r2SCAN+rVV10 predicts that Sc replacing Al at the 180° (101̄0) DW in wurtzite-phase AlN (zigzag IDB* model, biaxial basal strain Δa/a = -2%, one defect (q = 0) in each 92 Å² of wall) has a smallest Sc bond length, most stable domain-wall configuration of 2.01 angstrom, a Bader charge of Sc at its most stable site at the domain wall of 1.86 e, a shortest Sc bond length in the preferred domain of 2.01 angstrom and a net atomic charge of Sc from Bader analysis, preferred domain of 1.86 e.